Computed values

PBEsol run on triclinic Ba2LaRuO6 (#2), point defect Cl_O (site 1 of 3), on 1 of 24 sublattice sites (remark: not the ground state) finished: calculated gap between the highest occupied and lowest unoccupied levels = 0.000 eV